Calculated properties

Calculations on an interstitial Ar atom in zircon (ZrSiO4) with HSE06 (remark: the guest may have taken a host atom's site; this charge state isn't settled) yield a d_NN(Ar–Zr) at q = +2 of 2.52 Å.